acid ionization [MoO2Cl2(H2O)2](aq) ⇌ H⁺(aq) + [MoO2Cl2(OH)(H2O)]⁻(aq) by DLPNO-CCSD(T)/CBS//B3LYP-D4 plus ωB97M-V/SMD solvation with no outer waters and a literature proton hydration energy (remark: the same calculation in ωB97M-V/SMD missed its lab check; the method's mean absolute error on like measurements is 4.4 log units) → −log K_a at 25 °C 2.5